MoW5Ir4Ni2 (Cm)
functional: HSE
remark: doubtful: it includes the strain energy of another functional's geometry
energy of mixing from Mo3Ir2Ni and W3Ir2Ni in the P-6m2 structure: 0.853 meV/atom